DFT results

monoclinic ZrO2 (P21/c), Al on Zr's site next to a vacancy of O, charge +1, on the O site with 3 Zr at 2.05 to 2.16 Å
functional: r2SCAN
remark: such values missed their lab check, which had only other elements
ΔEB(Zr 3d) w.r.t. perfect bulk (initial-state approx., 1 atom, 3.1 Å from defect center): 0.04 eV
ΔEB(Zr 3d) w.r.t. perfect bulk (initial-state approx., 1 atom, 3.2 Å from defect center): 0.19 eV
ΔEB(Zr 3d) w.r.t. perfect bulk (initial-state approx., 1 atom, 3.3 Å from defect center): 0.33 eV
ΔEB(Zr 3d) w.r.t. perfect bulk (initial-state approx., 1 atom, 5.8 Å from defect center): 0.39 eV

GeSi3 (P-4m2), Ru at an interstitial site, ordered alloy, at the chemical-potential limit that minimizes the defect formation energy, μ_Ru = -1.7 eV referenced to the element
functional: r2SCAN with HSE06 band edges
remark: a lower state may be missing; not checked against measurements
E_f(q = +1, EF = E_VBM): 3.27 eV
E_f(q = 0, EF = E_VBM): 3.49 eV
E_f(q = -2, EF = E_VBM): 5.85 eV
formation energy for EF in the middle of the band gap: 3.49 eV

the gas-phase protolysis ScCl3 + HCOOH → Sc(HCOO)Cl2 + HCl
functional: ωB97X-D3(BJ)
entropy of the singlet transition state relative to the separated reactants at 298 K and 1 bar: -160.9 J/(mol K)
ΔE_ZPE (singlet TS minus separated reactants): -7.9 kJ/mol

gas-phase dissociative electron attachment e⁻ + AlCl2(OEt) → AlCl(OEt) + Cl⁻
functional: CCSD(T)//ωB97X-D3(BJ)
remark: not checked against measurements
0 K thermochemical limit for the reaction: 1.52 eV

initially bare Cu(110), after adsorbing 11.2 F per nm², reaction 1/2 F2(g) → F(surface), 0.72 nm² cell
functional: r2SCAN+rVV10
remark: this method missed its lab check; a rebuilt layer, which a real surface needn't reach
ΔEr averaged over coverage from 0 to this value: -3.14 eV
mean energy change of the reaction on going from 8.4 nm⁻² to this coverage: -2.77 eV

the gas-phase dissociative ionization e⁻ + WFCl4 → WCl4 + F⁺ + 2 e⁻
functional: B2GP-PLYP-D3(BJ)//ωB97X-D3(BJ)
remark: not checked against measurements
0 K thermochemical limit for the reaction: 21.71 eV

SiMe3(NMe2) adsorbed on a free monolayer of WS2, molecular adsorption, coverage 0.72 nm⁻²
functional: r2SCAN+rVV10
adsorption-induced deformation energy of the surface: 0.00 eV
ΔE_def of the adsorbate: 0.01 eV
adsorbate-surface interaction energy E_int at the adsorbed geometry: -0.54 eV
E_ads,nl (nonlocal dispersion part of the adsorption energy): -0.42 eV

gas-phase dissociative electron attachment e⁻ + Htriaz → (CH3)2CHNHNNC(CH3)2⁻ + H, parent molecule: 1,3-diisopropyltriazene
functional: B2GP-PLYP-D3(BJ)//ωB97X-D3(BJ)
remark: not checked against measurements
0 K thermochemical limit for the reaction: 2.65 eV

GaInZnO4 (R3m), Sb substitutional on Ga, ordered structure, +2 charge state, defect concentration 1×10²⁰ cm⁻³, electron-phonon scattering neglected
functional: r2SCAN + T-matrix and Boltzmann transport
remark: this method missed its lab check on dopants that give free carriers; the real, disordered material conducts heat much less well
mean rate of pure mass-difference scattering of phonons by defects at 0.5 THz: 0.0032 ns⁻¹
mean rate of pure mass-difference scattering of phonons by defects at 1 THz: 0.053 ns⁻¹
mean rate of pure mass-difference scattering of phonons by defects at 1.5 THz: 0.31 ns⁻¹
mean rate of pure mass-difference scattering of phonons by defects at 2 THz: 1.1 ns⁻¹
mean rate of pure mass-difference scattering of phonons by defects at 3 THz: 2.4 ns⁻¹
mean rate of pure mass-difference scattering of phonons by defects at 4 THz: 23 ns⁻¹

amorphous In-Ga-Zn oxide (In:Ga:Zn = 4:2:3), In atom (bonded to 6 O; 3.92 Å from the defect) at an O vacancy holding one H (charge +1; as H on metal; the missing O was bonded to 1 In, 1 Ga and 1 Zn; nearest metals Ga at 1.8 Å, In at 2.1 Å, Zn at 2.4 Å, In at 3.2 Å and Zn at 3.3 Å)
functional: HSE06 on r2SCAN geometries
remark: such values missed their lab check, which had only other elements; a learned potential made the glass
C_Q(¹¹⁵In): 197 MHz

amorphous Al2O3 with 7.2 OH groups/nm², surface Al atom (bonded to 5 O, and to O of the adsorbate; 1.9 Å below the adsorbate-free surface's top heavy atom) beside intact adsorbed acetylacetone (enol), surface coverage 0.90 nm⁻²
functional: HSE06 ΔSCF on r2SCAN+rVV10 geometries
remark: one small patch, and a learned potential made the glass; the surface is metastable, as it has a lower form
binding energy offset of the aluminum 2p3/2 photoemission peak from the substrate's own peak: 0.77 eV

beta-Ga2O3 (C2/m), N substitutional on O, Wyckoff position 4i, 3-fold coordinated by Ga, average bond length 1.87 Å
functional: HSE06
remark: not checked against measurements
FWHM at 300 K of the luminescence from hole capture by a centre of charge -1: 0.66 eV

amorphous Si3N4, surface groups: 4.3 NH2/nm² + 4.3 NH/nm², reaction N-H* + SiH2I2 → N-SiH2I* + HI, 1.16 nm² periodic slab model
functional: optB88-vdW//r2SCAN+rVV10
remark: r2SCAN+rVV10 missed its lab check on barriers; its edge-sharing tetrahedra may be unusually reactive; one patch of a glass that a learned potential made; the slab has a lower form
transition-state energy relative to the separated reactants: -0.66 eV

hydroxylated (111) surface of bixbyite-type In2O3, bearing 3.4 bridging OH groups per square nanometre, reaction O-ZnEt* + H2O → O-Zn(OH)* + C2H6 (co-reactant's ligand exchange; following O-H* + ZnEt2 → O-ZnEt* + C2H6; the grafted Zn is bonded to one O and one OH of the surface), 1.78 nm² simulation cell
functional: r2SCAN+rVV10
difference in zero-point energy between the transition state and the adsorbed state: -0.15 eV
ZPE(TS) − ZPE(separated reactants): -0.02 eV
ZPE shift of the initial-state adsorption energy (before reaction): 0.13 eV
ZPE(separated products) − ZPE(separated reactants): 0.09 eV

Si-doped tetragonal HfO2 (P42/nmc) with 6.25% of the cation sites substituted, in-plane lattice fixed to the polar phase's (001) plane at +3% biaxial strain, most stable orientation of this phase, one Hf30Si2O64 special quasirandom structure
functional: r2SCAN+rVV10
remark: the tetragonal cell is distorted, and is tetragonal only on average
average volume per cation: 34.47 Å3
σ∥ (mean in-plane stress, tensile positive): 7.3 GPa

baddeleyite-type HfO2, Mg substitutional on Hf, overall spin moment 0 μB when the defect charge is 0, 1 μB when it is -1
functional: DD-r2SCAN
remark: one charge is never the lowest (negative U); the carrier changes its orbital on the way; one vibration describes it poorly; the host also self-traps holes; from an extrapolated curve; such barriers missed their lab check, and real ones can be far lower
Marcus activation energy for hole capture by the defect in charge state -1: 0.23 eV